At the ωB97X-D3(BJ) level, gaseous P(CF3) (name: (trifluoromethyl)phosphorus) shows a Hirshfeld charge on the P atom of 0.12 e, a Hirshfeld charge on the trifluoromethyl ligand of -0.12 e, a Hirshfeld spin population on the P atom of 1.82 and a Hirshfeld spin population on the trifluoromethyl ligand of 0.17.
According to ωB97X-D3(BJ), gaseous PO(OH) (name: hydroxooxophosphorus) has a Hirshfeld charge on the P atom of 0.40 e, a Hirshfeld charge on the lone O on the central P of -0.36 e and a Hirshfeld charge on the hydroxo ligand of -0.04 e.
According to ωB97X-D3(BJ), gaseous PMe2(NHMe)⁺ (doublet, cation of: dimethyl(methylamino)phosphine) has a Hirshfeld charge on the P atom of 0.43 e, a Hirshfeld charge on each methyl ligand of 0.15 e, a Hirshfeld charge on the methylamido ligand of 0.26 e, a Hirshfeld spin population on the P atom of 0.55, a Hirshfeld spin population on each methyl ligand of 0.08 and a Hirshfeld spin population on the methylamido ligand of 0.28.
According to ωB97X-D3(BJ), gaseous P(CF3)2⁺ (singlet, rearranged, cation of: bis(trifluoromethyl)phosphorus) has a Hirshfeld charge on the P atom of 0.42 e.
According to ωB97X-D3(BJ), gaseous PH2(CF3)⁻ (doublet, anion of: (trifluoromethyl)phosphine) (remark: the ion is at best metastable) has a Hirshfeld charge on the P atom of -0.34 e, a Hirshfeld charge on each H atom of -0.05 e, a Hirshfeld charge on the trifluoromethyl ligand of -0.56 e, a Hirshfeld spin population on the P atom of 0.62, a Hirshfeld spin population on each H atom of 0.02 and a Hirshfeld spin population on the trifluoromethyl ligand of 0.34.
At the ωB97X-D3(BJ) level, gaseous PH2(NEt2) (name: (diethylamino)phosphine) shows a Hirshfeld charge on the P atom of 0.09 e, a least positive Hirshfeld charge on one lone H on the central P of -0.03 e, a most positive Hirshfeld charge on one lone H on the central P of -0.01 e and a Hirshfeld charge on the diethylamido ligand of -0.04 e.
According to ωB97X-D3(BJ), gaseous POF3 (name: phosphoryl fluoride) has a Hirshfeld charge on the P atom of 0.61 e, a Hirshfeld charge on the O atom of -0.36 e and a Hirshfeld charge on each F atom of -0.08 e.
According to ωB97X-D3(BJ), gaseous PO2Br⁺ (doublet, cation of: bromodioxophosphorus) has a Hirshfeld charge on the P atom of 0.72 e, a least positive Hirshfeld charge on one O atom of -0.16 e, a most positive Hirshfeld charge on one O atom of 0.00 e, a Hirshfeld charge on the Br atom of 0.45 e, a Hirshfeld spin population on the P atom of 0.01 and a lowest Hirshfeld spin population on one O atom of 0.03.
According to ωB97X-D3(BJ), gaseous PCl2(NHMe) (name: dichloro(methylamino)phosphine) has a Hirshfeld charge on the P atom of 0.23 e, a least positive Hirshfeld charge on one Cl atom of -0.13 e, a most positive Hirshfeld charge on one Cl atom of -0.10 e and a Hirshfeld charge on the methylamido ligand of 0.00 e.
According to ωB97X-D3(BJ), gaseous PH2(OiPr)⁺ (doublet, cation of: isopropoxyphosphine) has a Hirshfeld charge on the P atom of 0.55 e, a Hirshfeld charge on each lone H on the central P of 0.09 e, a Hirshfeld charge on the isopropoxo ligand of 0.28 e, a Hirshfeld spin population on the P atom of 0.65, a Hirshfeld spin population on each lone H on the central P of 0.05 and a Hirshfeld spin population on the isopropoxo ligand of 0.24.
According to ωB97X-D3(BJ), gaseous PEt2 (name: diethylphosphorus) has a Hirshfeld charge on the P atom of 0.05 e, a Hirshfeld charge on each ethyl ligand of -0.03 e, a Hirshfeld spin population on the P atom of 0.83 and a Hirshfeld spin population on each ethyl ligand of 0.09.
At the ωB97X-D3(BJ) level, gaseous P(tBu)Cl2⁺ (doublet, cation of: (tert-butyl)dichlorophosphine) shows a Hirshfeld charge on the P atom of 0.43 e, a Hirshfeld charge on the tert-butyl ligand of 0.31 e, a Hirshfeld charge on each Cl atom of 0.13 e, a Hirshfeld spin population on the P atom of 0.58, a Hirshfeld spin population on the tert-butyl ligand of 0.15 and a Hirshfeld spin population on each Cl atom of 0.14.
At the ωB97X-D3(BJ) level, gaseous PH2Ph⁺ (doublet, cation of: phenylphosphine) shows a Hirshfeld charge on the P atom of 0.41 e, a Hirshfeld charge on each lone H on the central P of 0.08 e, a Hirshfeld charge on the phenyl ligand of 0.44 e, a Hirshfeld spin population on the P atom of 0.55, a Hirshfeld spin population on each lone H on the central P of 0.04 and a Hirshfeld spin population on the phenyl ligand of 0.38.
At the ωB97X-D3(BJ) level, gaseous PH2(OSiMe3) (name: (trimethylsiloxy)phosphine) shows a Hirshfeld charge on the P atom of 0.15 e, a Hirshfeld charge on each lone H on the central P of -0.02 e and a Hirshfeld charge on the trimethylsiloxo ligand of -0.11 e.
According to ωB97X-D3(BJ), gaseous P(OEt)2⁺ (singlet, cation of: diethoxophosphorus) has a Hirshfeld charge on the P atom of 0.61 e, a least positive Hirshfeld charge on one ethoxo ligand of 0.19 e and a most positive Hirshfeld charge on one ethoxo ligand of 0.20 e.
At the ωB97X-D3(BJ) level, gaseous PH(NMe2)⁻ (singlet, anion of: (dimethylamido)hydridophosphorus) shows a Hirshfeld charge on the P atom of -0.49 e, a Hirshfeld charge on the lone H on the central P of -0.10 e and a Hirshfeld charge on the dimethylamido ligand of -0.41 e.
At the ωB97X-D3(BJ) level, gaseous PCl2(SH)⁻ (doublet, anion of: dichloro(sulfanyl)phosphine) shows a Hirshfeld charge on the P atom of 0.01 e, a least positive Hirshfeld charge on one Cl atom of -0.51 e, a most positive Hirshfeld charge on one Cl atom of -0.37 e, a Hirshfeld charge on the sulfanyl ligand of -0.14 e, a Hirshfeld spin population on the P atom of 0.75 and a lowest Hirshfeld spin population on one Cl atom of 0.04.
According to ωB97X-D3(BJ), gaseous PH(OMe) (name: hydrido(methoxo)phosphorus) has a Hirshfeld charge on the P atom of 0.09 e, a Hirshfeld charge on the lone H on the central P of -0.01 e, a Hirshfeld charge on the methoxo ligand of -0.08 e, a Hirshfeld spin population on the P atom of 0.81, a Hirshfeld spin population on the lone H on the central P of 0.03 and a Hirshfeld spin population on the methoxo ligand of 0.16.
At the ωB97X-D3(BJ) level, gaseous PO2I⁺ (doublet, cation of: iododioxophosphorus) shows a Hirshfeld charge on the P atom of 0.66 e, a Hirshfeld charge on each O atom of -0.21 e, a Hirshfeld charge on the I atom of 0.75 e, a Hirshfeld spin population on the P atom of 0.00, a Hirshfeld spin population on each O atom of 0.03 and a Hirshfeld spin population on the I atom of 0.93.
At the ωB97X-D3(BJ) level, gaseous PBr⁺ (doublet, cation of: phosphorus monobromide) shows a Hirshfeld charge on the P atom of 0.62 e, a Hirshfeld charge on the Br atom of 0.38 e, a Hirshfeld spin population on the P atom of 0.82 and a Hirshfeld spin population on the Br atom of 0.18.